With r2SCAN+D4, we obtain for YB6 (Pm-3m) a unit-cell edge length a of 4.078 Å. Experiment gives it a = 4.08 Å (CaB6 type).

Calculations on AlB2-type LuB2 with optB86b-vdW yield a unit-cell edge length a of 3.226 Å and a c-axis length of 3.685 Å. In the lab, LuB2 (P6/mmm) shows a = 3.246, c = 3.704 Å (hexagonal).